Computed values

rutile WO2 | PBEsol | electronic DOS in a window of about ±0.2 eV centered on the Fermi energy 0.295 states/eV per atom
rhombohedral Sb (space group R-3m), +1% biaxial strain in the (0001) plane | PBE+SOC | calculated band-gap energy 0.00 eV; vs lab value: unstrained Sb (amorphous): band gap = 0.1 eV
Pd-Au compound PdAu3 (space group P-6m2) | EAM (force field) | second-order elastic constant C44 25.45 GPa | ν_H 0.411 | polycrystalline longitudinal sound velocity 3.488 km s⁻¹ | polycrystalline transverse sound velocity 1.355 km s⁻¹ | elastic-constant Debye temperature T_D 179.8 K
GaAlN2 (space group P3m1) | PBE (remark: doubtful: it includes the strain energy of another functional's geometry) | ΔE_f -0.82 eV per atom
AlB4N3As2 (space group Cm) | r2SCAN+D3(BJ) | mean first-shell distance ⟨R⟩ for the As site 1.933 angstrom
10H-SiC (space group P3m1), uniaxial [1-100] strain of +2% | r2SCAN | electron effective mass m* 0.47 m_0; vs lab value: unstrained SiC (α, P63mc): electron mass = 0.62 m_e (weighted average over directions)
cobalt tin silicide Co3Sn3Si (space group Cm), -1% biaxial strain parallel to (001) | LDA | V/N 15.9 Å3/atom
CsRbGe2Br6 (space group Pm) | PBE0@PBE | calculated band-gap energy 4.79 eV
Cr4MoCAs4 (space group P3m1) | revPBE | electronic DOS in a window of about ±0.2 eV centered on the Fermi energy 0.677 states/eV per atom
Tl2Cu2SnS4 (space group Ibam), +2.4% biaxial strain in the (100) plane | PW91 (remark: doubtful: the gap is so narrow that the bands may be crossed or inverted) | calculated minimum direct band gap 0.498 eV
MgZn4O5 (space group R3m), +4.5% biaxial strain in the (0001) plane | MACE-MPA-0+D3(BJ) (machine-learned potential) | V/N 12.8 Å3/atom
Pd-Hg-Pb compound PdHgPb4 (space group I422) | AM05 | V/N 25.6 Å3/atom
Ga3NAs2 (space group P3m1) | PBE | density 5.273 g/cm^3 | average nearest-neighbor distance 2.230 angstrom | lattice parameter along the a axis 3.804 angstrom | unit cell dimension c 9.373 angstrom | mean distance d_avg of the 4 nearest atoms from the N site 2.182 angstrom
CsLaAsCl (space group R3m) | PET-OMAD-S (machine-learned potential) | second-order elastic constant C44 12.47 GPa
CaHF (space group F-43m) | PBE | calculated minimum direct band gap 5.127 eV
barium strontium titanium oxide BaSrTi2O6 (space group P4mm), -1.5% biaxial strain parallel to (001) | PBEsol | lattice strain perpendicular to the (001) planes 1.905 %